1. rutile SnO₂, Sc substituting for Sn, charge -1: r²SCAN Sc displacement from the ideal lattice site 0.00 Å